Computed values

When BiHgRbBr3Cl3 (P1) is calculated with r2SCAN, the enthalpy of formation is -1.21 eV/atom.

We ran PBEsol on Ca2SrBaO2Te2 (P3m1) (+1.2% isotropic strain within the (0001) plane) and found that its low-frequency dielectric constant is 13.1.

When Pd7V (I4/mmm) (-1% uniaxial deformation along [110]) is calculated with HISS, the calculated bandgap is 0.00 eV.

We ran PBEsol on HgAg2I4 (P-42m) and found that its enthalpy of formation is -0.42 eV/atom.

When InZnSm2 (P4/mmm) is calculated with PBEsol, the unit-cell parameter a is 3.646 Å, the c is 7.809 Å, the mass density is 7.693 g/cm3 and the mean nearest-neighbor separation is 3.189 Å.

When KAuSe2O8 (P-1) is calculated with PBEsol, the calculated E_g (direct) is 2.261 eV.

Experimentally, unstrained In2O3 (Ia-3) has an electronic permittivity of 4.08 (single crystal) and a refractive index of 1.95 (at 1250 nm). We ran r2SCAN on bixbyite In2O3 (Ia-3) (+1.5% isotropic strain within the (111) plane) and found that its lowest optical phonon frequency at Γ (imaginary shown as negative) is 98.44 cm^-1, its average high-frequency dielectric constant is 4.375 and its orientationally averaged refractive index in the long-wavelength limit is 2.092.

When Sn2HfC3 (P3m1) is calculated with MS0, the volume is 16.1 Å^3/atom.

When Ni2SrSb2 (P-3m1) is calculated with PBEsol, the volume is 22.8 Å^3/atom.

When Sc3RbK2S6 (Cm) is calculated with WC (remark: doubtful), the average electron effective mass is 0.80 m₀.

We ran LDA on CuRhMo3Ti3 (R3) and found that its electronic DOS in a window of about ±0.2 eV centered on the Fermi energy is 0.844 states/eV per atom.

When Cu3Sr2Ge (R-3m) is calculated with r2SCAN, the volume is 19.8 Å^3/atom.

When La4C4S3O (Cm) is calculated with r2SCAN, the mass density is 4.544 g/cm3, the mean nearest-neighbor separation is 2.166 Å, the unit-cell parameter a is 17.43 Å, the cell length b is 4.201 Å, the c is 7.881 Å and the conventional-cell β is 114.9 deg.

When Pt2PdFe (P4/mmm) is calculated with EAM (force field), the second-order elastic constant C44 is 100.4 GPa, the VRH Poisson's ratio is 0.370, the speed of sound (longitudinal, polycrystalline) is 4.657 km s⁻¹, the polycrystalline shear wave velocity is 2.114 km s⁻¹ and the Debye temperature derived from elastic moduli is 295.3 K.

We ran PBEsol on ZnCd3Se4 (P-43m) and found that its highest phonon frequency at q = 0 for the cell used in the calculation is 213.5 cm^-1.

We ran r2SCAN on wurtzite ZnTe (P63mc) and found that its highest phonon frequency at q = 0 for the cell used in the calculation is 181.4 cm^-1.

We ran optPBE-vdW on Na2KP (Fm-3m) and found that its calculated E_g (direct) is 0.995 eV.

We ran PBEsol on RbTl2CO3F (P21/m) and found that its average high-frequency dielectric constant is 3.758 and its orientationally averaged refractive index in the long-wavelength limit is 1.938.

When Zn2PbCs2Te4 (C2/m) is calculated with TASK, the directional harmonic mean hole mass ⟨1/m_h*⟩⁻¹ is 0.905 m₀.

We ran r2SCAN on Hg3K6O (C2/m) and found that its shortest bond length from Hg to its first coordination sphere is 2.852 Å and its d_max from Hg to its first coordination shell is 2.852 Å.

When YLiTe2 (P4/mmm) is calculated with PBEsol, the bulk elastic modulus is 49 GPa.

When ZnHg3Se4 (R3m) (+2% biaxial strain parallel to (11-20), zero out-of-plane strain) is calculated with MACE-MPA-0 (machine-learned potential) (remark: without LO-TO splitting), the highest optical phonon frequency at Γ is 184 cm^-1.

We ran PBEsol on ZnRu3 (P-6m2) (+2% isotropic strain within the (10-10) plane) (remark: without LO-TO splitting) and found that its highest optical phonon frequency at Γ is 262 cm^-1.

We ran HSE06 on GaNaGe (P63/mmc) and found that its volume is 23.9 Å^3/atom.

We ran PBEsol on TiTaN2 (Cmc21) and found that its electronic DOS in a window of about ±0.2 eV centered on the Fermi energy is 0.601 states/eV per atom, its isotropic shear modulus μ (Hill approximation) is 207.8 GPa, its E_Hill is 511.6 GPa, its VRH Poisson's ratio is 0.231, its speed of sound (longitudinal, polycrystalline) is 7.491 km s⁻¹ and its polycrystalline shear wave velocity is 4.431 km s⁻¹.

We ran r2SCAN on InAl3NP3 (Cm) and found that its enthalpy of formation is -0.67 eV/atom.

We ran r2SCAN on GaKTe2 (I-42d) and found that its volume is 36.4 Å^3/atom.

We ran sX-LDA on In5Sb3Te3 (Pmm2) and found that its calculated bandgap is 0.24 eV.

We ran HSE06 on PtSnMoS6 (Cm) (remark: doubtful) and found that its calculated bandgap is 0.29 eV.

We ran PBEsol+DMFT on VRh3 (Pm-3m) (-1.5% uniaxial strain along [111]) and found that its largest paramagnetic-state d-shell local moment at long times is 0.127 Bohr magnetons, its maximum equal-time d-shell moment is 1.853 Bohr magnetons and its quasiparticle mass enhancement is 1.198.

When CuWNbTa (P4mm) is calculated with PBEsol, the bulk elastic modulus is 217 GPa.

We ran HISS on SnPb4S3Se2 (Imm2) and found that its volume is 27.1 Å^3/atom.